Computed values

titanium nitride (TiN) (space group Fm-3m), surface step with line direction [011] on the (100) plane, unreconstructed, one layer high, from the vicinal (7 -1 1) surface with terraces 10.4 Å wide, second lowest-energy edge termination in PBEsol at midway chemical potentials, whose least coordinated atom is Ti with 3 neighbours, with 0.5 fewer N atoms per period than the crystal and its terraces would have by RPBE on rescaled PBEsol geometries (remark: the same calculation in r2SCAN+rVV10 missed its lab check) → step energy per repeat unit at the midpoint of the pure-element chemical potential limits 1180 meV, ledge energy per unit length at the centre of the chemical potential window set by the pure elements 389.9 meV/Å, titanium-rich step-edge formation energy per repeat (μ_Ti at its pure-element value) 413 meV, nitrogen-rich step-edge formation energy per repeat (μ_N at its pure-element value) 1947 meV
a-SiO₂ (4.1 OH/nm²), band of the Si-O stretch of OH bonded to Si (mixed with the motion of the slab's own bonds; the higher in wavenumber of 2 such; one mode per cell) at the reacting site before the step O-H* + Si(nPr)Cl3 → O-Si(nPr)Cl2* + HCl, 1.5 nm² cell by r2SCAN+rVV10 (remark: such values missed their lab check in r2SCAN+rVV10; one small patch, and a learned potential made the glass) → harmonic wavenumber 964 cm⁻¹, harmonic freq. (deuterated, H → D) 944 cm⁻¹
intact Hf–O bond near the amorphous HfO₂/amorphous In₂O₃ interface, 2.0 Å into the amorphous HfO2 from interface 1, total charge 0, reaction: among the atoms of Hf-O + HF, a step that breaks In-O, In-O, In-O, In-O, In-O, Hf-O, Hf-O, Hf-F, Hf-O, Hf-O and Hf-F and forms In-O, In-O, In-O, In-O, Hf-O, Hf-O, Hf-F, Hf-F, Hf-O and Hf-O by r²SCAN (remark: one path at one site in one model; may include a change elsewhere in the stack; not checked against measurements) → initial-state energy relative to the isolated neutral site and gas-phase HF -1.09 eV, EFS relative to neutral site + HF(g) -0.51 eV
C₄H₄NO₂⁻ binding to [Ga(H₂O)₆]³⁺ in water (giving [Ga(C₄H₅NO₂)(OH)(H₂O)₄]²⁺ + H₂O), ligand, in any protonation state: succinimidate by DLPNO-CCSD(T)/CBS//B3LYP-D4 plus ωB97M-V/SMD solvation with no outer waters (remark: the same calculation in ωB97M-V/SMD missed its lab check; the method's mean absolute error on like measurements is 9.5 log units) → log10 of the complex formation constant at 25 °C 16.2
single Ru atom on unsupported pristine single-layer graphene at 6% equibiaxial tensile strain by RPBE on r2SCAN+rVV10 geometries (remark: the same calculation in r2SCAN+rVV10 missed its lab check) → E_sheet + E_free atom − E_sheet+atom at the most stable site 1.68 eV, energy of the transition state for crossing the sheet, with the free atom as zero 2.60 eV
Cu adatom on free-standing 1H-MoS₂ monolayer with a θ = 21.8° 5-7 tilt GB featuring S-S bonds by r2SCAN+rVV10 (remark: not checked against measurements; leaving the opening costs more) → penetration barrier through the sheet from the landing site 0.31 eV
Sr-doped tetragonal (P42/nmc) ZrO₂ with Sr on 3.12% of cation sites and compensating vacancies on 1.56% of O sites, stress-free, one quasi-random Zr31SrO63 cell by r2SCAN+rVV10 (remark: this method missed its lab check; functionals disagree widely) → mean strain-clamped static permittivity, electronic plus ionic 52.5, lowest principal static dielectric constant at constant strain 21.9, median principal value of the static relative permittivity tensor, constant strain 65.7, maximum principal value of the clamped static dielectric tensor (constant strain) 70.0
gaseous Hf(mmp)2(OtBu)2, from the crystal with space group P212121, 4 formula units per primitive cell, an ordered model of a disordered crystal by rev-vdW-DF2 → dipole moment 2.36 D, mean Hf–O bond distance 2.116 angstrom
aqueous cleavage of the Si-N bond of Si(OH)2-NH in the ring Si(OH)2NH(SiH2NH)3 (a cluster model of silicon nitride) by water, 3 further explicit waters, in pure water, associative path by PBE0-D3(BJ)/SMD//B3LYP-D4 (remark: this method missed its lab check; a lower path may exist; ωB97M-V's Si-N barriers are far below those from measured etch rates) → Gibbs energy of activation at 25 °C taken as the largest increase from the reactants or any preceding minimum 79.0 kJ mol⁻¹, log10 of the Eyring rate constant per bond (s⁻¹) in pure water at 25 °C -1.1
polar orthorhombic Hf₀.₅Zr₀.₅O₂ (space group Pca2_1) with 12.5% of the cations replaced by In and 12.5% by Ta, stress-free, one quasi-random Hf12Zr12In4Ta4O64 cell, single domain, axis 1 the long one and 3 along the polarization as counted from fluorite by r²SCAN (remark: not checked against measurements) → piezo coefficient d33 -2.2 pm/V, piezo coefficient d31 -8.5 pm/V, piezo coefficient d32 -1.4 pm/V, piezo coefficient d15 -5.7 pm/V, piezo coefficient d24 6.9 pm/V, piezoelectric strain coefficient d33,f of a laterally clamped film, along c -4.47 pm/V
CHCHCHCHC* → CHCHCH* + CHC* reaction on silicon-terminated PtSi(011) (axes b < a < c) by optB88-vdW//rev-vdW-DF2 (remark: not checked against measurements; the surface itself rearranges) → reaction energy with each species adsorbed separately 0.43 eV
gas-phase dissociative ionization e⁻ + Ta(O)Me2 → TaMe2 + O⁺ + 2 e⁻ by r2SCAN-D4//ωB97X-D3(BJ) (remark: not checked against measurements) → 0 K thermochemical limit for the reaction 22.11 eV
beta-Si₃N₄ (space group P6₃/m), point defect Siᵢ, charge +1, spin 1/2, about S6 symmetry, nucleus: N with 3 Si at 1.75 to 1.77 Å, 2.52 Å from the atom with the most spin, mean of 6 alike by DD-PBE0 on HSE06 geometries → isotropic part of the nitrogen-14 hyperfine tensor 2.67 MHz, dipolar hyperfine coupling T of ¹⁴N (A∥ = A_iso + 2T) 0.99 MHz, ¹⁴N quadrupole coupling constant e²qQ/h -1.81 MHz, Voronoi atomic spin population ρ 0.022 electrons
a-In-Ga-Zn-O (In:Ga:Zn = 2:1:3) containing an H_i defect, charge -1, with H bonded to In at 1.88 Å, In at 2.07 Å, and 2.52 Å from the nearest O by r²SCAN (remark: a learned potential made the glass; this method's wavenumbers just missed their lab check) → highest H vibrational frequency in the harmonic approximation 1365 cm⁻¹, Bader charge of H -0.45 e
intermetallic ScAl (space group Pm-3m), H diffusing interstitially, no tunneling, under 1 bar of H2, as if the solution stayed dilute and no compound formed by PBEsol + harmonic transition-state theory on rescaled r2SCAN geometries and vibrations (remark: not checked against measurements) → base-10 logarithm of the permeability in atoms per meter per second at 100 °C 14.6, base-10 logarithm of the permeability in atoms per meter per second at 400 °C 16.8, base-10 logarithm of the permeability in atoms per meter per second at 800 °C 17.9
amorphous form of InGaZnO₄, O atom (bonded to 2 In and 1 Zn; 3.61 Å from the defect) at interstitial H (charge +1; as a hydroxyl; nearest metals Ga at 2.3 Å, Zn at 2.6 Å, In at 2.8 Å, In at 2.9 Å and In at 3.0 Å) by LAK on r2SCAN geometries (remark: such values missed their lab check; a learned potential made the glass; includes a lasting rearrangement of the glass) → electric quadrupole coupling constant C_Q of the O-17 nucleus 3.67 MHz
perovskite SrHfO3 with 1 Sr vacancy and 1 O vacancy in 8 formula units, lowest arrangement found, stress-free, space group Pm, pseudocubic axes a ≤ b ≤ c by r2SCAN+rVV10 (remark: this method missed its lab check) → wavenumber of the soft transverse optical phonon polarised along a 29 cm⁻¹, soft-mode frequency along the b axis 232 cm⁻¹, c-axis soft-mode frequency 210 cm⁻¹, a-axis soft-mode contribution normalized to the a-axis ionic dielectric constant 0.11, Δε_soft/ε_ion along b 0.11, relative weight of the soft mode in the phonon part of the permittivity (E ∥ c) 0.10
Cl₂ adsorption on fluorinated monoclinic HfO₂(001), bridging F coverage 7.6 nm⁻², coverage 0.95 per nm², intact by r2SCAN+rVV10 (remark: one of several forms of this termination; the surface is metastable, as it has a lower form) → total Bader charge summed over the adsorbate atoms, net of nuclear charge -0.02 e, change in vacuum level on adsorption -0.19 eV
B3 AlAs, point defect B_Al by HSE → sole stable charge state 0.00 e
intermetallic V₄Zn₅ (space group I4/mmm) by RPBE//rev-vdW-DF2 (remark: not checked against measurements) → formation energy per atom -0.04 eV per atom
OH⁺ + RuF₂ + 2e⁻ fragmentation channel of gas-phase RuF₂(OH) under electron impact by PBE0-D3(BJ)//ωB97X-D3(BJ) (remark: not checked against measurements) → 0 K thermochemical limit for the reaction 15.38 eV
the gas-phase dissociative ionization e⁻ + AlMe(PH3) → Al(PH3)⁺ + CH3 + 2 e⁻ by ωB97M-V//ωB97X-D3(BJ) (remark: not checked against measurements) → 0 K thermochemical limit for the reaction 8.14 eV
adlayer of vtms on Al-terminated θ-CuAl2(001), 1.46 nm² cell, vtms: vinyltrimethylsilane, SiC5H12 by RPBE//rev-vdW-DF2 (remark: not checked against measurements; the surface itself rearranges; a forced packing, past saturation) → coverage-averaged adsorption energy at 3.4/nm², per adsorbate, negative when stable 0.48 eV, coverage-averaged adsorption energy at 4.1/nm², per adsorbate, negative when stable 1.34 eV, coverage-averaged adsorption energy at 5.5/nm², per adsorbate, negative when stable 4.32 eV
an isolated pair of neutral Y and Os atoms, lowest electronic state found, positive if the Os end is positive by scalar-relativistic r2SCAN → electric dipole moment at an internuclear distance of 1.4 Å -4.58 D, electric dipole moment at an internuclear distance of 1.5 Å -4.72 D, electric dipole moment at an internuclear distance of 1.6 Å -4.80 D, electric dipole moment at an internuclear distance of 1.8 Å -5.03 D, electric dipole moment at an internuclear distance of 2 Å -4.70 D
one Pb atom on free-standing graphene with a single C vacancy by RPBE on r2SCAN+rVV10 geometries (remark: not checked against measurements) → penetration barrier through the sheet from the landing site 6.17 eV
Er-substituted polar orthorhombic ZrO₂ with Er on 6.25% of cation sites and 1.56% of the O sites vacant to compensate it, stress-free, one quasi-random Zr30Er2O63 cell, uniform polarization reversal with the polar and spacer layers swapping roles by r2SCAN+rVV10 (remark: 4f levels left out) → V/N_cation at the transition state 34.24 Å3, computed band gap Eg (at the transition state) 4.04 eV
amorphous In-Ga-Zn oxide (In:Ga:Zn = 1:4:1), H atom (neighbours Ga at 1.62 Å (which has 3 O), Ga at 2.15 Å (2 O); nearest O at 2.58 and 2.76 Å) at an O vacancy holding one H (charge -1; as H on metal; the missing O was bonded to 3 Ga; nearest metals Ga at 1.8 Å, Ga at 2.2 Å, Ga at 2.4 Å, Ga at 2.8 Å and Zn at 3.2 Å) by LAK on r2SCAN geometries (remark: such values missed their lab check, which had only other elements; a learned potential made the glass; it may ionize in a larger cell; metals trap two of the electrons, and in HSE06 such forms are almost never as stable as charge +1) → ²H NMR quadrupolar coupling parameter C_Q 0.062 MHz, asymmetry ηQ of the quadrupole coupling tensor 0.28
monoclinic ZrO₂, space group P21/c, doped with gadolinium (6.25% of cation sites) and containing 1.56% compensating oxygen vacancies, clamped to the polar phase's (001) plane at +3% biaxial strain, in its own lowest orientation, one quasi-random Zr30Gd2O63 cell by HSE06 on r2SCAN+rVV10 geometries (remark: not checked against measurements; 4f levels left out) → HOMO offset relative to the polar Pca2_1 film, with levels aligned at the anions 0.03 eV, CBO with respect to the polar Pca21 film, aligned at the anions 0.27 eV
zinc-blende GaP (space group F-43m), vacancy of Ga next to a vacancy of P, charge +1, spin 1/2, about Cs symmetry, nucleus: Ga with 4 P at 2.34 to 2.41 Å, 5.77 Å from the atom with the most spin, mean of 2 alike by PBEsol on HSE06 geometries (remark: the isotropic part lacks core polarization) → gallium-69 contact hyperfine constant 40.9 MHz, ⁶⁹Ga anisotropic hyperfine parameter b (A∥ = a + 2b) 5.74 MHz
the aqueous equilibrium [In(H2O)6]³⁺ + C6H4O2²⁻ ⇌ [In(C6H4O2)(H2O)4]⁺ + 2 H2O, ligand, in any protonation state: catecholate by ωB97M-V/SMD//B3LYP-D4 with no outer waters (remark: this method missed its lab check; the method's mean absolute error on like measurements is 8.1 log units) → log10 of the complex formation constant at 25 °C 38.8, standard reaction free energy ΔG° at 25 °C -221.2 kJ mol⁻¹
a free-standing (100) film of 6 cation layers cut from monoclinic (P21/c) Hf0.5Zr0.5O2, Hf and Zr in alternate planes, with 1 HF taken up on each face per 27 Å² cell by one-shot HSE06 on r2SCAN+rVV10 orbitals and geometries (remark: not checked against measurements; sensitive to the arrangement of H) → ionization energy shift with respect to the bare film (referenced to the bulk band edge, average of both faces) 0.46 eV
the gas-phase dissociative electron attachment e⁻ + (CF3)2CO → CF3C(O)CF2 + F⁻, parent molecule: hexafluoroacetone by CCSD(T)//ωB97X-D3(BJ) (remark: not checked against measurements) → 0 K thermochemical limit for the reaction 1.50 eV